DFT results

## Nb6Si (R-3m)
r2SCAN results
volume per atom: 17.3 Å³ per atom

## Mo3Mn2C (R3)
PBEsol results
volume per atom: 12.5 Å³ per atom

## La2FeTe4 (P-1)
r²SCAN+rVV10 results
magnetic moment per atom: 0.00 μ_B/atom

## Ba3FeWN5 (Pnnm)
r2SCAN results
volume per atom: 20.4 Å³ per atom

## V2P4S13 (P-1)
the RPA on the spins' coupling (on r²SCAN+U's orbitals) results
remark: too small to rank the orders
energy of antiparallel relative to parallel spins in the random phase approximation: -1 meV per magnetic atom

## Na4MgWO6 (Fdd2)
r²SCAN+rVV10 results
magnetic moment per atom: 0.00 μ_B/atom

## Co2TiSi (Pnma), (021) surface
r2SCAN results
surface energy per unit area: 2.13 J/m2

## chalcopyrite BeSiAs2
AFQMC on cohesion (against r²SCAN+rVV10) results
ΔE_coh (AFQMC − DFT): -0.14 eV per atom

## Y2Mn2Te5 (C2/m)
r²SCAN+rVV10 results
mass density: 5.73 g cm⁻³
energy above the convex hull of competing phases: 30 meV per atom
cohesive energy Ec: 4.28 eV per atom

## Cr2Te3 (dichromium tritelluride) (P-31c)
r²SCAN with spin-orbit coupling, self-consistent results
magnetic anisotropy constant K (r²SCAN, self-consistent): 0.96 MJ/m³
E_MCA per magnetic atom (self-consistent r2SCAN+SOC): 0.387 meV

## PoTeSe (P21/m)
rev-vdW-DF2 results
formation enthalpy: 0.00 eV per atom

## Bi2PtO5 (P1), no spin
r²SCAN+rVV10 results
calculated Eg^dir: 1.15 eV

## MgPo (magnesium polonide) (P63mc), (20-21) face
r2SCAN results
remark: perhaps lowered by a distortion
surface energy per unit area: 0.38 J/m2

## VSe2 (vanadium(IV) selenide) (F-43m)
r²SCAN+rVV10 results
mass density: 5.64 g cm⁻³
cohesive energy Ec: 4.25 eV per atom
total DOS at the Fermi energy: 0.748 per eV per atom

## Mn4PdPt3 (I4/mmm)
BEEF-vdW results
maximum local moment m_max: 3.89 Bohr magnetons
spontaneous magnetization: 0.00 T
abs((N_↑ − N_↓)/(N_↑ + N_↓)) at EF: 0.00 %
ferromagnetic stabilization energy relative to the lowest competing magnetic order: -224 meV per magnetic atom

## CrSn (R3)
r2SCAN results
formation enthalpy: 0.19 eV per atom

## B46C13 (P1)
r2SCAN results
formation enthalpy: -0.11 eV per atom

## SrGeO2 (P1)
r2SCAN results
mass density: 4.82 g cm⁻³
energy above the convex hull of competing phases: 103 meV per atom
cohesive energy Ec: 5.14 eV per atom

## Fe6H (P4/mmm)
r2SCAN results
bulk modulus B0: 174 GPa

## Rh7IrAl8 (P4/mmm)
r2SCAN results
formation enthalpy: -1.15 eV per atom

## Cu5O4F (P-1)
r2SCAN results
formation enthalpy: -0.84 eV per atom

## PtVSbS6 (C2/m)
r²SCAN+rVV10 results
formation enthalpy: -0.50 eV per atom

## Si2Te3 (C2/c)
r2SCAN results
mass density: 4.11 g cm⁻³
energy above the convex hull of competing phases: 9 meV per atom
cohesive energy Ec: 3.34 eV per atom
expt.: Si2Te3 (P-31c): density 4.39 g/cm³

## Cs3Ag3Bi2 (I-43m)
HSE06 results
calculated VBM–CBM gap: 0.47 eV

## Y3FeNi (C2/m)
r2SCAN results
maximum local moment m_max: 2.58 Bohr magnetons
spontaneous magnetization: 0.00 T
abs((N_↑ − N_↓)/(N_↑ + N_↓)) at EF: 0.00 %
ferromagnetic stabilization energy relative to the lowest competing magnetic order: -32 meV per magnetic atom

## Cu2ZnSi4CO12F2 (P-1)
r²SCAN+U+rVV10 results
remark: the magnetic order is undecided
magnetic moment per atom: 0.09 μ_B/atom

## (BF3)(PF3) (Pna21)
r²SCAN+rVV10 results
volume per atom: 14.3 Å³ per atom

## SiSe (silicon monoselenide) (Cmcm)
PET-MAD, harmonic, on a structure that the potential relaxed and DFT didn't results
lowest Γ-point optical phonon frequency from a machine-learned potential (negative if imaginary): 63 cm⁻¹
MLIP highest zone-center phonon frequency without the non-analytical correction: 519 cm⁻¹
lowest cell-doubling zone-boundary phonon frequency (MLIP, imaginary modes shown as negative): -18 cm⁻¹
MLIP minimum phonon frequency ω_min (negative if imaginary, otherwise 0): -18 cm⁻¹
maximum phonon frequency (machine-learning potential): 521 cm⁻¹

## Mn4Ir3Al (P4/mmm)
r2SCAN results
maximum local moment m_max: 3.70 Bohr magnetons
spontaneous magnetization: 0.03 T
abs((N_↑ − N_↓)/(N_↑ + N_↓)) at EF: 21 %
ferromagnetic stabilization energy relative to the lowest competing magnetic order: -328 meV per magnetic atom

## Sr2MgAlN3 (P212121)
r2SCAN results
volume per atom: 14.9 Å³ per atom

## CaNF (C2/m)
r2SCAN results
volume per atom: 13.7 Å³ per atom

## Al2WO6 (P42/mnm)
G0W0@r²SCAN results
smallest direct energy gap from single-shot GW with r²SCAN orbitals and eigenvalues: 3.50 eV
energy of the minimum direct gap above Eg in r²SCAN-based G₀W₀: 0.00 eV